Calculated properties

cerussite (lead carbonate), (010) surface plane, thickness t = 7.9 Å / HSE06@PBE / ionization potential: 8.1 eV
hexagonal PdTiGe [P-62m] / SevenNet-0 (machine-learned potential) / ΔE<sub>f</sub>: -0.7 eV/atom
monoclinic PdPt(100) surface [C2/m], thickness t = 13.7 Å / GGA-PBE / average nearest-neighbour interatomic distance: 2.767 angstrom / film thickness (nucleus to nucleus): 11.48 angstrom / minimum interatomic distance: 2.758 angstrom
GaSbP6 [R3m] / r²SCAN (remark: doubtful: it includes the strain energy of another functional's geometry) / ΔE<sub>f</sub>: 0.0 eV/atom